DFT results

We ran PET-OMat-S+D3(BJ) (machine-learned potential) on Cs5Na3Te8 [Cm] (remark: doubtful: the cell and its end members may not have kept one structure) and found that its mixing energy relative to NaTe and CsTe in the Pbam structure is 40.79 meV atom⁻¹.